{"compound": "H6 N1 O2 P1", "space_group": "Cmme", "method": "r²SCAN+rVV10", "N–H nearest-neighbor distance [Å]": 1.04, "H–P nearest-neighbor distance [Å]": 1.41, "P–O nearest-neighbor distance [Å]": 1.51}
{"compound": "Co1 Np1 O6 Sr2", "space_group": "P21/c", "method": "r²SCAN+U shifted to the HSE06 gap", "optical absorption edge at 1 μm⁻¹ (direct transitions only) [eV]": 3.47, "calculated absorption threshold measured from the band-gap energy [eV]": 0.42, "optical absorption edge at 10 μm⁻¹ (direct transitions only) [eV]": 3.56, "direct optical absorption coefficient α at λ = 589 nm [per μm]": 0.00, "ideal solar cell efficiency for a 0.5 μm thick absorber with direct absorption only [%]": 1.3}
{"compound": "Cu2 Ga1 Rh1", "space_group": "P4/mmm", "method": "r2SCAN", "remark": "metallic, and in good metals electrons carry most of the heat", "electronic heat conductivity λe at room temperature by the Wiedemann–Franz–Lorenz law [W/m-K]": 67, "ratio of bulk modulus to shear modulus": 2.38, "speed of longitudinal sound waves [km/s]": 5.38, "shear-wave speed cs [km/s]": 2.79, "mean sound velocity vm [km/s]": 3.13, "θD [K]": 399, "κ_min [W/m-K]": 1.1}
{"compound": "Cu1 Nb4 Si1", "space_group": "P4/mcc", "method": "r2SCAN", "interband ε2 averaged over 800–2500 nm": 47}
{"compound": "C8H19AlCl2N2", "space_group": "P21", "method": "r²SCAN+rVV10", "n(C 2p) per atom summed over filled states": 3.0, "DOS-weighted average of E − E_VBM over occupied C 2p states [eV]": -5.40, "n(Cl 3p) per atom summed over filled states": 5.5, "DOS-weighted average of E − E_VBM over occupied Cl 3p states [eV]": -3.35}
{"compound": "DyNi4P2", "space_group": "P42/mnm", "method": "r2SCAN", "n(Dy 5d) per atom summed over filled states": 2.5, "n(Ni 3d) per atom summed over filled states": 8.8, "Ni 3d-band center vs. EF (occupied states) [eV]": -2.17, "n(P 3p) per atom summed over filled states": 3.8, "P 3p-band center vs. EF (occupied states) [eV]": -5.02}
{"compound": "Mo1 W5", "space_group": "C2/m", "method": "r2SCAN", "imaginary part of the interband dielectric function at 0.5 eV": 18, "imaginary part of the interband dielectric function at 0.75 eV": 27, "imaginary part of the interband dielectric function at 1 eV": 20, "imaginary part of the interband dielectric function at 1.25 eV": 17, "imaginary part of the interband dielectric function at 1.5 eV": 19, "imaginary part of the interband dielectric function at 2 eV": 27}
{"compound": "ScCo2Al", "space_group": "Fm-3m", "method": "r2SCAN", "ħω_p [eV]": 3.31, "rms band velocity at the Fermi level [×10⁵ m/s]": 4.04, "ρ·λ [×10⁻¹⁶ Ω m²]": 20.3}
{"compound": "Fe1 Hf5 Mn4", "space_group": "P4/mmm", "method": "r2SCAN", "calculated electronic band gap [eV]": 0.00}
{"compound": "PrBr2", "space_group": "R3m", "method": "r²SCAN+rVV10", "Pr local moment (4f moments not included) [μ_B]": 0.34}
{"compound": "antiperovskite Ti3TlN", "method": "r2SCAN", "Fermi-level DOS projected onto Ti 3d orbitals (per eV per Ti atom)": 0.65, "Fermi-level DOS projected onto Tl 6s orbitals (per eV per Tl atom)": 0.003, "Fermi-level DOS projected onto Tl 6p orbitals (per eV per Tl atom)": 0.048, "Fermi-level DOS projected onto N 2p orbitals (per eV per N atom)": 0.047}
{"compound": "C13H13F3O2", "space_group": "P-1", "method": "r²SCAN+rVV10", "V/N [Å³ per atom]": 8.9}